HSE06-D3(BJ)//r²SCAN+rVV10 with a CCSD(T) cluster correction gives the reaction O-SnMe(NMe2)2* + NH3 → O-SnMe(NH2)(NMe2)* + HNMe2 (co-reactant's ligand exchange; following O-H* + SnMe(NMe2)3 → O-SnMe(NMe2)2* + HNMe2; the grafted Sn is bonded to one O of the surface) on α-cristobalite SiO2(101) with 4.9 single silanols per nm² (1.63 nm² cell) (remark: not checked against measurements) a binding energy of the reactant to the surface (negative if bound) of -0.64 eV, a reaction energy from separated reactants to separated products of 0.05 eV, a ΔE (separated reactants → adsorbed products, before desorption) of -0.85 eV and an energy of desorption of the volatile reaction product of 0.90 eV.